Q: What does HSE give for K₂PtAs₂Se₆ in P3̄, no. 147?
A: The calculated energy gap is 1.30 eV.

Task: estimate the r²SCAN result for LuSnO in P4/nmm, no. 129.
Answer: shear modulus μ 37 GPa and modulus of elasticity in tension 97 GPa

Task: estimate the r²SCAN result for pyroxene SrCoGe₂O₆.
Answer: shear modulus μ 50 GPa and modulus of elasticity in tension 131 GPa

Task: estimate the r²SCAN+rVV10 result for Ba3Cu11 in Immm.
Answer: shear modulus μ 28 GPa and modulus of elasticity in tension 74 GPa